DFT results

At the RPBE//rev-vdW-DF2 level, the reaction Mo(Cp)* → Mo(cyclo[CCHCHCHCH])* + H* on Mo(111) shows an activation energy (Ea) relative to the adsorbed reactant state of 1.32 eV. At the rev-vdW-DF2 level, *Ru(C₂H₅) → *Ru(C₂H₄) + *H over Ru(10-11) (remark: this method missed its lab check; the barrier may be too low, as DFT didn't follow the whole path) shows an activation energy (Ea) relative to the adsorbed reactant state of 0.28 eV. At the rev-vdW-DF2 level, CH₂CCHCH* dissociation into C₂H₂* and CH₂C* on Ir(111) (remark: this method missed its lab check) shows an activation energy (Ea) relative to the adsorbed reactant state of 1.03 eV. According to RPBE//rev-vdW-DF2, *C₂H₄ → *CH₂CH + *H over Rh(211) has an activation energy (Ea) relative to the adsorbed reactant state of 0.48 eV and a transition-state energy referenced to the vapor-phase reactant of -0.45 eV.